Crystal	Symmetry	System	Functional	Result
orthorhombic KAuS (potassium gold sulfide)	Pnma	-	HSE	lowest optical phonon at the zone centre (negative if imaginary) 20.09 cm⁻¹
tetragonal ordered Cd0.5Hg0.5S	P-4m2	at a pressure of 8 GPa	AM05	volume 23.0 Å³ per atom